Computed values

At the r2SCAN+rVV10 level, a ferroelectric Pca2_1 Hf0.5Zr0.5O2(001) film sandwiched between W(110) electrodes under short-circuit conditions (8 cation planes thick, ordered alloy, bcc W strained to fit the film, single domain, polarization counted from cubic fluorite, with Sn in place of all the outermost cations at its top interface, polarized toward the top interface) (remark: not checked against measurements; an interface reacted) shows a P_z(mid-film structure) − P_z(cubic fluorite) at zero field of 62.2 μC/cm², a mid-film electric displacement of 63.8 μC/cm² and an out-of-plane strain ε_zz in the middle of the film (vs. bulk at the same in-plane lattice constants) of -0.8 %.
At the HSE06 (relaxed in HSE06) level, fluorine incorporated in place of oxygen in an amorphous oxide of In, Ga and Zn in the atomic ratio 2:3:1 (for E_F at the conduction band minimum and ½F2 and ½O2 reservoirs, at the oxygen site formerly bound to gallium at 1.87 and 1.93 Å and indium at 2.18 Å) (remark: a learned potential made the glass; not checked against measurements; one site in one model) shows a ΔE_f (charge -1) of 1.55 eV.
According to r2SCAN+rVV10, the reaction 1/2 O2(g) → O(surface) on (111) surface of CoSi2, terminated by a Si-Co-Si trilayer and initially bare, after adsorbing 24.6 O per square nanometre (1.10 nm^2 surface supercell) (remark: not checked against measurements; a rebuilt layer, which a real surface needn't reach; the slab may be too thin) has an average reaction energy from zero to this coverage of -4.19 eV and a ΔE_r averaged over the coverage interval starting at 16.4 nm⁻² and ending at this coverage of -4.06 eV.
At the PBEsol (partly with r2SCAN force constants) + T-matrix and Boltzmann transport level, W on In's site in zinc-blende InAs (F-43m) (charge +1, 2 unpaired electrons, no free-carrier scattering, 1e20 defects/cm³) (remark: the same calculation in r2SCAN missed its lab check on dopants that give free carriers; the defect's scattering is probably a little low; leaves out scattering by the defect's spin or reorientation; the host's gap nearly or wholly closes in this functional) shows a 300 K lattice thermal conductivity with phonon MFPs boundary-limited to 20 nm of 2.57 W/(m K), a 300 K lattice thermal conductivity with phonon MFPs boundary-limited to 100 nm of 5.03 W/(m K) and a 300 K lattice thermal conductivity with phonon MFPs boundary-limited to 1000 nm of 9.33 W/(m K).
According to DD-r2SCAN, the (H_i + Sn_Hf) complex in baddeleyite-type hafnium(IV) oxide (μ_tot(q = -2) = 1 μB, μ_tot(q = -3) = 0 μB) (remark: one charge is never the lowest (negative U); the pair isn't bound at some charges; the host also self-traps holes; such values missed their lab check) has a photon energy of vertical emission on hole capture at charge -3, if radiative of 3.61 eV and a vertical photoionisation energy for hole release from charge state -2 of 6.15 eV.
According to PBEsol, the band of the Si-O stretch of OH bonded to Si (mixed with the motion of the slab's own bonds; bend of OH bonded to Si; one mode per cell) at the reacting site after the step H2O(g) → OH* + H* (at the two atoms of one dimer (bare Si and bare Ge)) on clean Si(001)-(2×1) surface (supercell cross-section 2.4 nm²) (remark: the product may have lower forms) has an average length of the stretching bonds of 1.666 Å.
According to rev-vdW-DF2, the transition state for diffusion of S into the Si-terminated C49-TiSi2(021) surface (axes a < c < b, 1.2 S atoms/nm², between its most stable site up to 2.37 Å deep and that 2.37 to 4.73 Å deep) (remark: the real surface would probably be partly covered by its own adatoms) has a lower of the two S vibrational frequencies perpendicular to the path (host atoms fixed) of 237 cm^-1 and an upper transverse-mode frequency of sulfur in the rigid-lattice approximation of 587 cm^-1.
According to PBEsol, the Σ = 3 [1-10] symmetric tilt boundary on (112) in body-centered cubic W (pulled perpendicular to the grain boundary at fixed cross-section and 0 K, 20-site bicrystal cell, 2.7 Å across at minimum, grains 13 Å thick, energy cutoff of 450 eV) (remark: not checked against measurements; usually a few % past an instability) has an ideal tensile strength σ_max (peak normal stress) of 49.6 GPa.